crystal; symmetry; method; result
tetragonal nitinol; I4/mmm; r2SCAN; "avg. Bader charge (Ti) 1.29 e; avg. Bader charge (Ni) -1.29 e"
orthorhombic Fr₂CdH₄; Pnma; r2SCAN; "avg. Bader charge (Fr) 0.80 e; avg. Bader charge (Cd) 0.50 e; avg. Bader charge (H) -0.53 e"
K3Ce3HfS8; R-3m; r²SCAN+rVV10; "avg. Bader charge (K) 0.82 e; avg. Bader charge (Ce) 1.88 e; avg. Bader charge (Hf) 2.28 e; avg. Bader charge (S) -1.30 e"
orthorhombic Ti₂Ta₂Zn; Fmmm; r2SCAN; "avg. Bader charge (Ti) 0.86 e; avg. Bader charge (Ta) -0.41 e; avg. Bader charge (Zn) -0.90 e"
Ba3Pd4P4; Pmmm; r2SCAN; "avg. Bader charge (Ba) 1.30 e; avg. Bader charge (Pd) -0.32 e; avg. Bader charge (P) -0.66 e"
tetragonal LaRhGeSi₂; I4mm; r2SCAN; "avg. Bader charge (La) 1.55 e; avg. Bader charge (Rh) -1.37 e; avg. Bader charge (Ge) -0.56 e; avg. Bader charge (Si) 0.19 e"
monoclinic HgIn₂ICl; C2/m; r²SCAN+rVV10; "avg. Bader charge (Hg) -0.09 e; avg. Bader charge (In) 0.69 e; avg. Bader charge (I) -0.56 e; avg. Bader charge (Cl) -0.73 e"
La6C2O2N; C2/m; r2SCAN; "avg. Bader charge (La) 1.48 e; avg. Bader charge (C) -2.01 e; avg. Bader charge (O) -1.47 e; avg. Bader charge (N) -1.82 e"
Sr2Cu5Zn5; Pmmm; r2SCAN; "avg. Bader charge (Sr) 1.32 e; avg. Bader charge (Cu) -0.36 e; avg. Bader charge (Zn) -0.17 e"
K2MnS2; Ibam; r²SCAN+rVV10; "avg. Bader charge (K) 0.80 e; avg. Bader charge (Mn) 1.11 e; avg. Bader charge (S) -1.35 e"
tetragonal SmRh₂B₂C; I4/mmm; r2SCAN; "avg. Bader charge (Sm) 1.79 e; avg. Bader charge (Rh) -0.48 e; avg. Bader charge (B) 0.76 e; avg. Bader charge (C) -2.36 e"
orthorhombic Mn₃Ir; Cmcm; r2SCAN; "avg. Bader charge (Mn) 0.52 e; avg. Bader charge (Ir) -1.57 e"